Pb₃GeO₅ [P2₁], Cl-for-O substitution (Cl_O), Wyckoff site 2a, x = 0.12, y = 0.69, z = 0.89
functional: DD-RSH-CAM
(0/1+) charge transition level above the VBM: 3.92 eV
(0/1+) charge transition level below the CBM: 0.03 eV